compound	space group	system	measured	theory	remark	result
GeSi3O8	P2/m	-	-	rev-vdW-DF2	-	hole effective mass m_h* harmonically averaged over directions 1.299 m₀
CuAuO	Cmme	-	-	PBE	doubtful: the gap is so narrow that the bands may be inverted	hole effective mass m_h* harmonically averaged over directions 0.280 m₀
SnGe3Se3Te	Pm	+3.6% shear strain between [100] and [010]	-	rev-vdW-DF2	doubtful: the gap is so narrow that the bands may be inverted	hole effective mass m_h* harmonically averaged over directions 0.271 m₀
BiLiBr4	C2/m	-	-	PBE	doubtful	hole effective mass m_h* harmonically averaged over directions 1.149 m₀
Ti3Lu4O12	R-3	-3% biaxial strain in the (0001) plane, other dimensions held	-	mBJ	doubtful	hole effective mass m_h* harmonically averaged over directions 2.268 m₀
Zn2CaP2	P-3m1	+2% biaxial strain in the (0001) plane	-	PBEsol	-	hole effective mass m_h* harmonically averaged over directions 0.247 m₀; strain-induced change in total energy 7.620 meV per atom; average in-plane normal stress (+ tensile, − compressive) 3.312 GPa
Al6GaSb7	R3m	-	-	PBE	-	hole effective mass m_h* harmonically averaged over directions 0.133 m₀
CuLuO2	R-3m	at 1.5 GPa	-	mBJ	doubtful	hole effective mass m_h* harmonically averaged over directions 3.256 m₀
AlBN2	P-6m2	-	-	r2SCAN	doubtful	hole effective mass m_h* harmonically averaged over directions 1.922 m₀
InSc3N4	R-3m	-	-	PBE	-	hole effective mass m_h* harmonically averaged over directions 0.402 m₀
ZnCdSSe	Pmm2	at 1.5 GPa	-	LDA (VWN)	-	hole effective mass m_h* harmonically averaged over directions 0.218 m₀
Al2YLaO6	I-42m	-4.5% uniaxial strain along [001]	-	r2SCAN	doubtful	hole effective mass m_h* harmonically averaged over directions 1.817 m₀
Ti4LaCa2LiO12	I4/mmm	at 4 GPa	-	PBE+U	doubtful	hole effective mass m_h* harmonically averaged over directions 1.929 m₀
ilmenite NaSbO3	R-3	-0.5% biaxial strain in the (0001) plane	-	r2SCAN	doubtful	hole effective mass m_h* harmonically averaged over directions 4.257 m₀
Be2LuN2Cl	P-6m2	-	-	PW91	doubtful	hole effective mass m_h* harmonically averaged over directions 1.118 m₀
GaIn2YO6	R3	-	-	PBE	-	hole effective mass m_h* harmonically averaged over directions 1.931 m₀
2H-silicon	-	-0.5% biaxial strain in the (10-10) plane	unstrained Si (Fd-3m): hole mass 0.49 m_e (300 K)	LDA	doubtful: the gap is so narrow that the bands may be inverted	hole effective mass m_h* harmonically averaged over directions 0.269 m₀
In2SiO5	Pnma	-	-	PBE+D4	doubtful	hole effective mass m_h* harmonically averaged over directions 3.626 m₀
NbNaSe2	P63/mmc	+2.4% biaxial strain in the (0001) plane, other dimensions held	-	r2SCAN	-	hole effective mass m_h* harmonically averaged over directions 0.709 m₀
GaAlSc3N5	Cm	-	-	PBE	-	hole effective mass m_h* harmonically averaged over directions 0.452 m₀
cubic perovskite yttrium orthoaluminate	Pm-3m	-	-	PBEsol	-	hole effective mass m_h* harmonically averaged over directions 0.728 m₀; G_H 146.9 GPa; Hill-averaged Young's modulus 358.6 GPa; C11 401.2 GPa; C12 120.2 GPa
Pb3NbPO8	R3m	on the lattice of Pb3VPO8	-	vdW-DF-cx	doubtful	hole effective mass m_h* harmonically averaged over directions 2.837 m₀
AlIn2YO6	R3	on the lattice of ScIn2AlO6	-	PBE	doubtful	hole effective mass m_h* harmonically averaged over directions 3.459 m₀
Sc3InO6	Pm	at 8 GPa	-	GLLB-SC	doubtful	hole effective mass m_h* harmonically averaged over directions 1.705 m₀
Li2SbVO6	R-3	-	-	PBE	-	hole effective mass m_h* harmonically averaged over directions 1.892 m₀
GaTlCaN2	Cm	-	-	PBE	-	hole effective mass m_h* harmonically averaged over directions 0.421 m₀
SnSiGeO6	P2	-	-	LDA	doubtful	hole effective mass m_h* harmonically averaged over directions 2.559 m₀
Te6O11Br2	Cmcm	-	-	r2SCAN	-	hole effective mass m_h* harmonically averaged over directions 1.111 m₀
SnTiPb2O6	Pmm2	+0.5% uniaxial strain along [100]	-	r2SCAN	-	hole effective mass m_h* harmonically averaged over directions 0.602 m₀; strain-induced change in total energy 0.197 meV per atom; applied uniaxial stress (σ > 0 for tension) 0.956 GPa
BaSnHf2O6	P4/mmm	at 10 GPa	-	PBEsol	doubtful	hole effective mass m_h* harmonically averaged over directions 0.779 m₀
zinc-blende AlAs	F-43m	-	-	GLLB-SC	-	hole effective mass m_h* harmonically averaged over directions 0.278 m₀
monoclinic YLiO2	-	+2.4% biaxial strain in the (001) plane, other dimensions held	-	GLLB-SC	doubtful	hole effective mass m_h* harmonically averaged over directions 1.682 m₀